First-principles data

Q: What does DFT (LDA) give for a two-dimensional crystal of PtO2 (bilayer, 0° twist, O over deeper-lying O)?
A: The electron affinity (EA) is 5.5 eV.

Task: estimate the PBE+D3(BJ) result for a two-dimensional crystal of MoSTe (bilayer, parallel stacking, Te above a hollow site) (remark: doubtful).
Answer: electron affinity (EA) 5.8 eV

Task: estimate the DFT (LDA) result for a two-dimensional crystal of ordered In0.5Ga0.5S0.5Se0.5 (bilayer, parallel stacking, S above a hollow site) (remark: doubtful).
Answer: electron affinity (EA) 4.4 eV

Task: estimate the PBE+D3(BJ) result for a two-dimensional crystal of ZrSeTe (bilayer, parallel stacking, Te above a hollow site) (remark: doubtful).
Answer: electron affinity (EA) 5.2 eV

Task: estimate the r2SCAN+rVV10 result for a two-dimensional crystal of MoS2.
Answer: electron affinity (EA) 4.2 eV

Task: estimate the PBE+D3 result for a two-dimensional crystal of BiSbSTe2.
Answer: electron affinity (EA) 4.3 eV

Q: What does PBE+D3(BJ) give for a sheet of MoSe2 (two layers, parallel, Se over Mo) (remark: doubtful)?
A: The electron affinity (EA) is 4.0 eV.

Task: estimate the DFT-HSE06 result for a two-dimensional crystal of WSSe (180°-twisted bilayer with Se in the hollow position) (remark: doubtful).
Answer: electron affinity (EA) 4.4 eV

Task: estimate the DFT-r2SCAN result for a sheet of InS (two layers, turned 180°, S over a hollow).
Answer: electron affinity (EA) 4.6 eV

Q: What does r2SCAN+rVV10 give for a two-dimensional crystal of WSe2 (parallel bilayer, Se-on-W stacking) (remark: doubtful)?
A: The electron affinity (EA) is 3.7 eV.

Task: estimate the PBE+D3(BJ) result for a two-dimensional crystal of PtSe2.
Answer: electron affinity (EA) 4.3 eV

Task: estimate the PBE+D3(BJ) result for a two-dimensional crystal of ordered GaTe0.5Se0.5 (parallel bilayer, Te-on-Se stacking) (remark: doubtful).
Answer: electron affinity (EA) 4.5 eV

Task: estimate the r2SCAN+rVV10 result for a two-dimensional crystal of MoTe2 (bilayer, one layer rotated by 180°, Te directly above Te).
Answer: electron affinity (EA) 3.9 eV

Q: What does DFT (LDA) give for a two-dimensional crystal of BN (180°-twisted bilayer with N in the hollow position)?
A: The electron affinity (EA) is 2.2 eV.

Task: estimate the PBE+D3(BJ) result for a two-dimensional crystal of SnS2 (bilayer, one layer rotated by 180°, S directly above S).
Answer: electron affinity (EA) 5.3 eV

Task: estimate the RPBE+D3(BJ) result for a two-dimensional crystal of InTe (bilayer, parallel stacking, Te above a hollow site) (remark: doubtful).
Answer: electron affinity (EA) 3.9 eV